| crystal | system | method | remark | result |
|---|---|---|---|---|
| wurtzite AlN with La on 8.33% of the cation sites | (0001) film at -3% biaxial strain, one quasi-random Al44La4N48 cell, single domain | r²SCAN+rVV10 | not checked against measurements | e33 1.02 C/m²; e31 -0.72 C/m²; e15 -0.66 C/m²; thin-film piezoelectric stress constant e31,f (clamped) -1.02 C/m² |
| Hf0.5Zr0.5O2 (Pca2₁) | (001) film with εxx = εyy = +2% in the film plane, one quasirandom Hf16Zr16O64 supercell, monodomain, index 1 for the long axis, index 3 for the polarization direction relative to fluorite | r2SCAN | not checked against measurements | e33 -2.11 C/m²; e31 -3.43 C/m²; e32 -2.07 C/m²; e15 -0.66 C/m²; e24 0.47 C/m² |